Crystal, Space group, System, experimental value, Functional, Remark, Electron effective mass m* [mₑ]
MgSn3O4, P4mm, at 0.5 GPa, -, revTPSS, -, 0.42
Mg1 O6 Sr1 Ta1 Y1, F-43m, fixed BaMgYTaO6 cell, -, rMS-RPBEl, -, 0.86
Ge3 O8 Pb5, I4mm, -, -, TASK, -, 0.39
Al1 B1 N2, P-4m2, "+3% equibiaxial strain in (110), other strain components zero", -, WC, -, 0.41
In6 O12 W1, R-3, "+2.4% equibiaxial strain in (10-10), other strain components zero", -, DFT (PBEsol), -, 0.22
C2 In1 K1 O6, R-3, -, -, DFT (PBEsol), doubtful, 0.93
Ga1 Li2 Se4 Tl1, I-42m, under +4.5% shear between [001] and [110], -, r2SCAN meta-GGA, -, 0.16
Bi2 Ca1 O6 Zr1, R3, -, -, r2SCAN meta-GGA, -, 0.93
Hf2 S1 Se5 Sn1, P3m1, "(0001) biaxial strain, ε = +1%", -, r2SCAN+rVV10, -, 0.46
Bi1 I6 Mg1 Na1, P312, -, -, DFT (PBEsol), doubtful, 0.80
C5H12N2S, P21/c, at 2 GPa, -, r2SCAN+D4, doubtful, 3.55
B1 F15 O3 Te3, P6_3/m, "(0001) biaxial strain, ε = +1.5%", -, HSE06+D3, -, 1.14
beta-beryllium monoxide, -, "(100) biaxial strain, ε = +2%", -, mBEEF, -, 0.58
La1 P1 Pb1 Se1, R3m, -, -, DFT (PBEsol), -, 0.57
Na2LiCoH6, P-3m1, -, -, DFT (PBEsol), -, 0.70
anti-K2NiF4-type Ca4Bi2O, -, "+4.5% equibiaxial strain in (100), other strain components zero", -, AM05, doubtful, 0.08
Al3 As3 Ga4 Sb4, Imm2, -, -, TASK, doubtful, 0.12
CH3F, P21/c, -, -, rMS-RPBEl, -, 1.11
F6 Ni1 Pt1, R-3, -, -, HSE06 hybrid DFT, doubtful, 2.32
As1 S2, C2/m, -, -, rev-vdW-DF2, -, 0.44
Br2 Fe1 I2 Li1, C2, "(001) biaxial strain, ε = +1.5%", -, DFT (PBEsol), -, 5.11
Cl2 F1 La1, R3m, 2 GPa, -, r2SCAN+D3(BJ), doubtful, 2.60
strontium metasilicate, Pm-3m, -, -, rSCAN, -, 0.33
Al1 As1 B2 N2, Fmm2, -, -, rev-vdW-DF2, doubtful, 0.34
Al5 As3 N1 P1, Imm2, fixed Ga5NPAs3 cell, -, DFT (PBEsol), -, 0.16
InGaZnO4, R3m, +0.5% biaxial strain in the (10-10) plane, unstrained InGaZnO4 (amorphous): electron mass = 0.34 m_e, PBEsol+D3, -, 0.19
Cd4 Pb1 Se5, Imm2, -, -, DFT-LDA, -, 0.59
Ag3 Na2 P2 Rb1, R-3m, -, -, TASK, -, 0.25
B1 sodium fluoride, -, "(001) biaxial strain, ε = +1.6%", -, DFT (PBEsol), -, 0.56
Cl5 La3 O4 Ti1, Pnma, "(100) biaxial strain, ε = -3%", -, r2SCAN meta-GGA, -, 2.28
Fr3 Lu2 S6 Y1, C2/m, 1 GPa, -, DFT (PBEsol), doubtful, 0.41
CSe2, P42/mnm, at 4 GPa, -, rVV10, -, 0.54